First-principles data

According to TASK, O-site C with added H close to the a-Al2O3/a-InGaZnO4 interface (1.2 Å into the amorphous InGaZnO4 from interface 1) (remark: one site in one model; a metastable level in HSE06; includes a wider rearrangement of the stack; the same calculation in HSE06 missed its lab check) has a (+4/+3) charge transition level above the a-InGaZnO4 VBM of 1.14 eV. According to HISS, C replacing O, with added H, close to the interface of the a-SiO2/a-InGaZnO4 heterostructure, model no. 2 (3.7 Å into the amorphous InGaZnO4 from interface 1) (remark: one site in one model; the glass itself may hold the carrier; the passivant doesn't stay bonded at the defect; includes a wider rearrangement of the stack; an unsure charge correction; its depth differs with its charge; the same calculation in HSE06 missed its lab check) has a (+7/-1) charge transition level above the a-InGaZnO4 VBM of 3.14 eV.